aluminum nitride AlN, (Ga_Al–B_Al) defect complex, charge 0, atom: B with 4 N at 1.66 to 1.69 Å, part of the defect
functional: r2SCAN ΔSCF
remark: such values missed their lab check, which had only other elements
B 1s XPS chemical shift vs. B on the Al site (q = 0): -0.02 eV
initial-state component of the B 1s XPS chemical shift, referenced to boron substituting for aluminum in the 0 charge state: -0.02 eV
core-hole screening contribution to the B 1s binding-energy shift with respect to substitutional B_Al with charge 0: 0.00 eV